Simulation summary

Task: estimate the EAM (force field) result for orthorhombic Ta-Pt compound TaPt (space group Pmma, no. 51) (+1% [001] uniaxial strain) (remark: doubtful: it relaxed to a cell whose proportions differ from the given one's by over 8%).
Answer: total energy per atom referenced to zero strain 0.668 meV atom⁻¹ and σ_uniaxial (tensile > 0) 1.283 GPa

Q: What does rVV10 give for trigonal ZrRuI6 (zirconium ruthenium iodide) (space group P31m, no. 157)?
A: The elastic stiffness coefficient c33 is 49.63 GPa, the elastic stiffness coefficient c44 is 7.78 GPa and the Poisson's ratio from the Hill-averaged bulk and shear moduli is 0.262.

Q: What does HSE06 give for cubic V-Mn-Fe-Sn compound VMnFeSn (space group F-43m, no. 216)?
A: The polycrystalline P-wave velocity is 6.781 km/s, the v_t (polycrystal) is 3.922 km/s and the Debye temperature derived from elastic moduli is 553.6 K.

Task: estimate the MACE-MPA-0 (machine-learned potential) result for trigonal Pt-Mg-Cu compound Pt3Mg2Cu (space group P-3m1, no. 164).
Answer: lowest zone-center optical phonon frequency (negative if imaginary) 42.05 cm-1

Task: estimate the HSE06 result for orthorhombic MgSiO3 (space group Ibam, no. 72) (+1.12% shear, axes [001] and [010]).
Answer: calculated direct band gap 6.558 eV, total energy per atom referenced to zero strain 0.286 meV atom⁻¹ and τ_shear 0.584 GPa
When unstrained MgSiO3 (enstatite, Pbca) is measured, the band gap is 8.8 eV (300 K, normal-incidence specular reflectance).

Q: What does WC give for trigonal RbNaCu2Se2 (rubidium sodium copper selenide) (space group P-3m1, no. 164) (remark: doubtful: the gap is so narrow that the bands may be inverted)?
A: The hole effective mass m_h* harmonically averaged over directions is 0.107 m_e.

Q: What does GW (G0W0@PBEsol) give for monoclinic Zr2S3Se (space group C2/m, no. 12)?
A: The calculated energy gap is 1.31 eV.

Q: What does HSE03 give for orthorhombic Pd4Si (palladium silicide) (space group Cmmm, no. 65)?
A: The cell volume per atom is 15.1 Å³/atom.

Task: estimate the PET-OMAD-S (machine-learned potential) result for rhombohedral B3AlNSb3 (space group R3m, no. 160).
Answer: formation energy from the elements 0.62 eV per atom

Q: What does TM give for hexagonal Nb4C2SnS (space group P-6m2, no. 187)?
A: The cell volume per atom is 14.6 Å³/atom.

Q: What does r²SCAN give for tetragonal Hf-Zr-Mo-Pd compound HfZrMoPd (space group P4mm, no. 99)?
A: The crystallographic density D_x is 10.71 g/cm3, the mean nearest-neighbour distance is 2.853 Å, the lattice parameter a is 3.336 Å, the lattice parameter c is 6.572 Å and the Pd-site bond length averaged over the 8 nearest neighbours is 2.910 Å.

Q: What does PBEsol+U give for SrWO4 (space group R-3m)?
A: The calculated direct band gap is 2.366 eV.

Q: What does SOGGA give for TaMo5 (space group P-1)?
A: The N(E) within ~0.4 eV of E_F is 0.529 states/eV per atom.

Task: estimate the MACE-MPA-0 (machine-learned potential) result for orthorhombic Sc-Pd-Zn compound Sc2Pd2Zn (space group Immm, no. 71) (remark: without LO-TO splitting).
Answer: highest Γ-point phonon frequency 220 cm-1

Q: What does LDA give for rhombohedral LiSr2O6I (space group R-3, no. 148) (remark: without LO-TO splitting)?
A: The highest Γ-point phonon frequency is 697 cm-1.

Q: What does PET-MAD-S 1.6 (machine-learned potential) give for trigonal Zn6SSeTe4 (space group P3m1, no. 156)?
A: The bulk modulus is 53 GPa.